Calculations on NbVCu in #11 with r2SCAN meta-GGA yield a minimum V–V interatomic distance of 2.56 Å, a minimum Cu–Cu interatomic distance of 2.60 Å and a minimum Nb–Nb interatomic distance of 2.61 Å.

With r2SCAN meta-GGA, we obtain for Cu2AlBS4 in #82 a nearest-neighbour B–S distance of 1.95 Å, a nearest-neighbour Al–S distance of 2.26 Å and a nearest-neighbour Cu–S distance of 2.27 Å.

Calculations on TiVWIr in #216 with r2SCAN meta-GGA yield a nearest-neighbour Ti–Ir distance of 2.66 Å, a nearest-neighbour Ti–W distance of 2.66 Å and a nearest-neighbour V–W distance of 2.66 Å.

With r2SCAN meta-GGA, we obtain for MgZn2Ga2 in #139 a minimum Zn–Zn interatomic distance of 2.39 Å, a nearest-neighbour Zn–Ga distance of 2.58 Å and a nearest-neighbour Mg–Zn distance of 2.97 Å.

Calculations on SiTe2 in Ibam with r2SCAN+rVV10 yield a nearest-neighbour Si–Te distance of 2.52 Å.

Calculations on Zr2MnAg in #123 with r2SCAN meta-GGA yield a nearest-neighbour Zr–Mn distance of 2.91 Å and a nearest-neighbour Zr–Ag distance of 3.06 Å.

With r2SCAN meta-GGA, we obtain for Y2Au5Zn3 in #36 a nearest-neighbour Au–Zn distance of 2.55 Å, a nearest-neighbour Y–Au distance of 2.98 Å and a nearest-neighbour Y–Zn distance of 2.99 Å.

With r2SCAN meta-GGA, we obtain for Li2RhGa in #216 a nearest-neighbour Li–Ga distance of 2.57 Å, a minimum Li–Li interatomic distance of 2.57 Å and a nearest-neighbour Li–Rh distance of 2.57 Å.

Calculations on Y5Mg4Ru in #123 with r2SCAN meta-GGA yield a nearest-neighbour Y–Ru distance of 2.99 Å and a nearest-neighbour Y–Mg distance of 3.28 Å.

Calculations on Nb2O5 in P212121 with r2SCAN meta-GGA yield a nearest-neighbour Nb–O distance of 1.79 Å.

With r2SCAN meta-GGA, we obtain for SrPt2B in P6222 a nearest-neighbour Pt–B distance of 2.14 Å and a nearest-neighbour Sr–Pt distance of 3.05 Å.

Calculations on Hf5S8 in #12 with r2SCAN meta-GGA yield a nearest-neighbour Hf–S distance of 2.51 Å.

With r2SCAN meta-GGA, we obtain for SrPb2PuO6 in #12 a nearest-neighbour Pu–O distance of 1.87 Å, a nearest-neighbour Pb–O distance of 2.36 Å and a nearest-neighbour Sr–O distance of 2.49 Å.

Calculations on Th2Ge in #140 with r2SCAN meta-GGA yield a minimum Ge–Ge interatomic distance of 3.04 Å and a nearest-neighbour Th–Ge distance of 3.17 Å.

Calculations on Tl2CuMnBr5 in #36 with r2SCAN+U+rVV10 yield a nearest-neighbour Cu–Br distance of 2.37 Å, a nearest-neighbour Mn–Br distance of 2.66 Å and a nearest-neighbour Tl–Br distance of 3.18 Å.

Calculations on PrZn3As3 in #194 with r2SCAN meta-GGA yield a nearest-neighbour Zn–As distance of 2.41 Å and a nearest-neighbour Pr–As distance of 3.02 Å.

With r2SCAN meta-GGA, we obtain for HfPt9Zn2 in #123 a nearest-neighbour Pt–Zn distance of 2.72 Å, a minimum Pt–Pt interatomic distance of 2.76 Å and a nearest-neighbour Hf–Pt distance of 2.79 Å.

Calculations on Ca2Cu2Ag in C2/c with r2SCAN meta-GGA yield a minimum Cu–Cu interatomic distance of 2.44 Å, a nearest-neighbour Cu–Ag distance of 2.67 Å and a nearest-neighbour Ca–Cu distance of 3.02 Å.

Calculations on La3AuAl3Sn2 in P-62m with r2SCAN meta-GGA yield a nearest-neighbour Au–Al distance of 2.81 Å, a nearest-neighbour La–Au distance of 3.05 Å and a nearest-neighbour Al–Sn distance of 3.09 Å.

Calculations on Y2Co2Ru in #15 with r2SCAN meta-GGA yield a minimum Co–Co interatomic distance of 2.45 Å, a nearest-neighbour Co–Ru distance of 2.45 Å and a nearest-neighbour Y–Co distance of 2.83 Å.

With r2SCAN+U, we obtain for CaV(AsO4)2 in #12 a nearest-neighbour As–O distance of 1.64 Å, a nearest-neighbour V–O distance of 1.84 Å and a nearest-neighbour Ca–O distance of 2.35 Å.

Calculations on CaLaMgAl in F-43m with r2SCAN meta-GGA yield a nearest-neighbour Ca–Al distance of 3.33 Å and a nearest-neighbour La–Mg distance of 3.33 Å.

With r2SCAN meta-GGA, we obtain for YCo2Al5 in #71 a nearest-neighbour Co–Al distance of 2.26 Å and a nearest-neighbour Y–Co distance of 3.13 Å.

With r2SCAN meta-GGA, we obtain for In3CrZr3S8 in #11 a nearest-neighbour Cr–S distance of 2.46 Å, a nearest-neighbour Zr–S distance of 2.56 Å and a nearest-neighbour In–S distance of 2.99 Å.

With r2SCAN meta-GGA, we obtain for La2AgO4 in I4/mmm a nearest-neighbour Ag–O distance of 2.08 Å and a nearest-neighbour La–O distance of 2.41 Å.

Calculations on PdCuAu in #107 with r2SCAN meta-GGA yield a nearest-neighbour Pd–Cu distance of 2.58 Å and a nearest-neighbour Cu–Au distance of 2.65 Å.

Calculations on C12H8O10P2W2 in #2 with r2SCAN+rVV10 yield a nearest-neighbour H–C distance of 1.09 Å, a nearest-neighbour C–O distance of 1.15 Å, a nearest-neighbour H–P distance of 1.41 Å and a nearest-neighbour W–C distance of 2.00 Å.

With r2SCAN meta-GGA, we obtain for SrCu2Sb2 in #139 a nearest-neighbour Cu–Sb distance of 2.62 Å and a nearest-neighbour Sr–Sb distance of 3.51 Å.

Calculations on RhPd5Pt4 in #12 with r2SCAN meta-GGA yield a nearest-neighbour Pd–Pt distance of 2.74 Å, a nearest-neighbour Rh–Pd distance of 2.74 Å, a minimum Pd–Pd interatomic distance of 2.75 Å and a minimum Pt–Pt interatomic distance of 2.75 Å.

Calculations on AcCuTeO6 in P312 with r2SCAN meta-GGA yield a nearest-neighbour Te–O distance of 1.93 Å, a nearest-neighbour Cu–O distance of 1.99 Å and a nearest-neighbour Ac–O distance of 2.53 Å.

Calculations on Sr2EuCu2NbO8 in #140 with r2SCAN+U yield a nearest-neighbour Cu–O distance of 1.94 Å, a nearest-neighbour Nb–O distance of 1.95 Å, a nearest-neighbour Eu–O distance of 2.44 Å and a nearest-neighbour Sr–O distance of 2.73 Å.

Calculations on Ti2PtAs2 in P63/mmc with r2SCAN meta-GGA yield a nearest-neighbour Pt–As distance of 2.33 Å and a nearest-neighbour Ti–As distance of 2.65 Å.